Computed values

Calculations on InAl2BN4 (P-42m) (+3.6% uniaxial strain along [001], other dimensions held) with DFT (r2SCAN) yield a calculated lowest direct band-gap energy E_dir of 2.474 eV.